Computed values

compound, case, method, remark, result
"thermal ALD of MoSi2 on Si-terminated hexagonal MoSi2(10-11) from Mo(N(CH3)2)4, then SiH3CH3", "doses: 10 Pa for 2 s then 100 Pa for 10 s, with 5 s purges", a mean-field microkinetic model on optB88-vdW//rev-vdW-DF2 (worse than guessing on published processes), "this model missed its lab check; growth from the precursor alone may be false; the model has no sink for the precursor's carbon, so any that stays limits growth; saturation is unsure, as dense layers rebuild the surface; unlimited, CVD-like growth from an endless supply of gas, off the film's composition, with solid Mo2C favoured; not yet steady", net areal density of Mo atoms added per cycle at 100 °C 8.0 atoms/nm²; net areal density of Si atoms added per cycle at 100 °C 0.019 atoms/nm²
adsorbate-free Al(111), "Sn atom (bonded to 2 N, and to Al of the surface) of intact adsorbed Sn(NMe2)4, adsorbed at a surface density of 0.91 × 10¹⁴ per cm²", r2SCAN+rVV10, "partly dissociated, with a bond stretched by over 18%; at best metastable, as a reacted form is lower", bond distance R(Sn–N) 2.07 angstrom; d(Sn–Al_surf) 2.99 angstrom; height h above the top non-H atom of the adsorbate-free slab 2.8 angstrom
"Mg_Al in NiAl(100) (Al termination, depth 2.9 Å)", -, rev-vdW-DF2, this method missed its lab check on pure metals, segregation energy relative to the equivalent site 5.7 Å below the surface (negative if this site is favored) -0.19 eV
amorphous indium gallium zinc oxide with an atomic ratio of In:Ga:Zn = 2:3:1, "Ga atom (bonded to 4 O; 2.86 Å from the defect) at an O vacancy holding one H (charge -1; as H on metal; the missing O was bonded to 2 In and 2 Ga; nearest metals In at 1.6 Å, In at 2.1 Å, Ga at 2.2 Å, Ga at 2.3 Å and Zn at 3.4 Å)", LAK on r2SCAN geometries, "such values missed their lab check; a learned potential made the glass; metals trap two of the electrons, and in HSE06 such forms are almost never as stable as charge +1; the sign means little, as η is near 1", NQCC C_Q for Ga-71 -14.9 MHz
amorphous indium gallium zinc oxide with an atomic ratio of In:Ga:Zn = 2:1:3, "In atom (bonded to 4 O at 2.01 to 2.14 Å), quenched, defect-free, sample ID 6", LAK on r2SCAN geometries, "such values missed their lab check, which had only other elements; a learned potential made the glass", ¹¹⁵In quadrupolar coupling constant C_Q 342 MHz
adsorbate-free Ru(0001), "band of the O-C stretch of CH bonded to two C and O (mixed with the C-C stretch of CH3 bonded to C; rock of CH3 bonded to C; one mode per cell) at the reacting site after the step AlMe2(OiPr) → AlMe(OiPr)* + Me*, cell covering 1.0 square nanometres", rev-vdW-DF2, such values missed their lab check in r2SCAN+rVV10; the product may have lower forms, harm. freq. 920 cm^-1
amorphous SiO₂ network averaging 1/6 OH group per Si atom (model stoichiometry Si₃₆O₇₅H₆), "reaction Si-O + CH3OH → Si-OCH3 + H-O of one molecule with one Si-O bond, scissile bond of 1.61 Å chosen to give a low-energy product, attacked Si center 4-fold coordinated by O, departing O 2-fold by Si with a bond angle of 141°", r2SCAN on r2SCAN+rVV10 geometries, "barely checked against measurements; the glass is a bond-switching model; probably about 0.2 eV too low, to judge by coupled cluster on molecules", TS energy (relative to the isolated molecule and bare glass) 0.90 eV; activation energy relative to the molecule's lowest-energy state next to the bond 0.84 eV
Sc–O bond cleavage in Sc(OH)₂(H₂O)-OSc(OH)₂(H₂O) (a cluster model of Sc₂O₃) by H₃PO₄ in aqueous solution, "1 M etchant, 3 extra explicit solvent waters, competing path to the lowest found, bond from metal to incoming group forms first", PBE0-D3(BJ)/SMD//B3LYP-D4, "this method missed its lab check; a structure keeps a stray imaginary mode; the metal has fewer neighbors than in many solids, so may react far more easily than its film; the metal may hold too few waters; ωB97M-V's barriers on metals are below measured ones; forms with a further bridge, which can be much lower, were left out", Gibbs free energy barrier at 25 °C (largest rise from the reactants or any preceding minimum) 49.8 kJ mol⁻¹